compound  case  theory  remark  transition-state energy relative to the separated reactants [eV]
bare Ta(110) surface  reaction Ru(EtCp)2 → C14H17Ru* + H* (by C-H scission; Ru(EtCp)2 = bis(ethylcyclopentadienyl)ruthenium), simulation cell cross-section 1.23 nm²  RPBE//r²SCAN+rVV10  r2SCAN+rVV10 missed its lab check on barriers  -0.48